First-principles data

V_O–S complex near the a-SiO2/a-InGaZnO4 interface, model 2, 6.6 Å into the amorphous InGaZnO4 from interface 1
functional: HISS
remark: one site in one model; the same calculation in HSE06 missed its lab check
transition level above valence band of amorphous InGaZnO4 (+2/0): 2.03 eV

O-site C near the a-Al2O3/a-InGaZnO4 interface, 1.2 Å into the amorphous InGaZnO4 from interface 1
functional: hybrid DFT (HSE06)
remark: one site in one model; one charge is only metastable; the glass itself may hold the carrier; includes a wider rearrangement of the stack; this method missed its lab check
transition level above valence band of amorphous InGaZnO4 (+4/0): 3.04 eV
transition level above valence band of amorphous InGaZnO4 (+3/+2): 2.66 eV
transition level above valence band of amorphous InGaZnO4 (+1/0): 2.78 eV